Calculated properties

SbTe₂ (C2/m, no. 12)
functional: r2SCAN meta-GGA
average nearest-neighbor distance at the 5-coordinate Sb site: 3.039 Å

Ta2NbSbO10 (Cm)
functional: DFT (PBEsol)
average nearest-neighbor distance at the 5-coordinate Sb site: 1.964 Å